DFT results

We ran DFT (LDA) on CaTe (P63/mmc) (+1.5% uniaxial strain along [1-100]) and found that its strain energy is 1.159 meV atom⁻¹ and its uniaxial stress (tension positive) is 0.839 GPa.
We ran TM on aluminum arsenide (AlAs) (under biaxial strain of +0.75% in the (110) plane) and found that its strain energy is 1.214 meV atom⁻¹ and its direction-averaged in-plane stress σ$_{ip}$ (positive for tension) is 1.148 GPa.
When platinum pernitride (PtN$_{2}$) (Pa-3) (uniaxial strain ε = +1.5% along [001]) is calculated with DFT (r2SCAN), the strain energy is 4.638 meV atom⁻¹ and the uniaxial stress (tension positive) is 10.38 GPa.
We ran DFT (r2SCAN) on GaAl$_{3}$P$_{2}$Sb$_{2}$ (R3m) (+1.2% shear, axes [11-20] and [1-100]) and found that its strain energy is 0.471 meV atom⁻¹ and its τ is 0.507 GPa.
When Ta2O5 (Cmmm) (+2.4% shear strain between [100] and [010]) is calculated with DFT (r2SCAN), the strain energy is 0.385 meV atom⁻¹ and the τ is 0.377 GPa.
When LaYCu$_{2}$S$_{4}$ (P-3m1) (under biaxial strain of +1.5% in the (11-20) plane) is calculated with DFT (r2SCAN), the strain energy is 4.394 meV atom⁻¹ and the direction-averaged in-plane stress σ$_{ip}$ (positive for tension) is 1.707 GPa.
We ran PET-OMat-S+D3(BJ) (machine-learned potential) on MgZnO$_{2}$ (R3m) ([11-20] axis strained by -4.5%, remaining dimensions unchanged) and found that its strain energy is 16.22 meV atom⁻¹ and its uniaxial stress (tension positive) is -9.854 GPa.
When boron monoselenide (BSe) (R-3m) (under biaxial strain of -2% in the (0001) plane) is calculated with r2SCAN+rVV10, the strain energy is 12.40 meV atom⁻¹ and the direction-averaged in-plane stress σ$_{ip}$ (positive for tension) is -6.295 GPa.
We ran PET-OMAD-S (machine-learned potential) on ZnCd4S2Se3 (R3m) (-2% biaxial strain in the (0001) plane) and found that its strain energy is 5.894 meV atom⁻¹ and its direction-averaged in-plane stress σ$_{ip}$ (positive for tension) is -1.873 GPa.
We ran AM05 on calcium nitride (Ca$_{3}$N$_{2}$) (P-3m1) (under biaxial strain of +2.4% in the (10-10) plane) and found that its strain energy is 3.144 meV atom⁻¹ and its direction-averaged in-plane stress σ$_{ip}$ (positive for tension) is 1.303 GPa.
When InAl3P2As2 (P-4m2) (+1% uniaxial strain along [110]) is calculated with PET-OMAD-S (machine-learned potential), the strain energy is 0.466 meV atom⁻¹ and the uniaxial stress (tension positive) is 0.654 GPa.
When Li$_{2}$PbGeS$_{3}$Se (Cm) (under biaxial strain of -2% in the (010) plane) is calculated with DFT (LDA), the strain energy is 4.453 meV atom⁻¹ and the direction-averaged in-plane stress σ$_{ip}$ (positive for tension) is -1.766 GPa.
When orthorhombic perovskite barium titanate (+1.12% shear, axes [100] and [001]) is calculated with DFT-PBEsol, the strain energy is 0.335 meV atom⁻¹ and the τ is 1.043 GPa.
When SrCaZnAs$_{2}$ (Cmc2$_{1}$) (under biaxial strain of -0.8% in the (100) plane) is calculated with DFT-PBEsol, the strain energy is 0.853 meV atom⁻¹ and the direction-averaged in-plane stress σ$_{ip}$ (positive for tension) is -0.710 GPa.
We ran SCAN on beryllium selenide (BeSe) (P4$_{2}$/mnm) (uniaxial strain ε = +2% along [001]) and found that its strain energy is 3.120 meV atom⁻¹ and its uniaxial stress (tension positive) is 2.777 GPa.
When BaPbLu4O8 (Amm2) (-3% biaxial strain in the (001) plane) is calculated with CHGNet 0.3.0 (machine-learned potential), the strain energy is 14.91 meV atom⁻¹ and the direction-averaged in-plane stress σ$_{ip}$ (positive for tension) is -5.604 GPa.